Within transition-state theory on RPBE with r2SCAN+rVV10's prefactor, a single W adatom on W(110) with Al in a quarter of its top layer (remark: not checked against measurements; the added element's arrangement is assumed) is found to have a site-to-site jump frequency per path along the easiest direction at 25 °C of 5.5e-18 s⁻¹, a site-to-site jump frequency per path along the easiest direction at 100 °C of 4.9e-12 s⁻¹, a site-to-site jump frequency per path along the easiest direction at 250 °C of 2.9e-05 s⁻¹ and a site-to-site jump frequency per path along the easiest direction at 400 °C of 0.17 s⁻¹.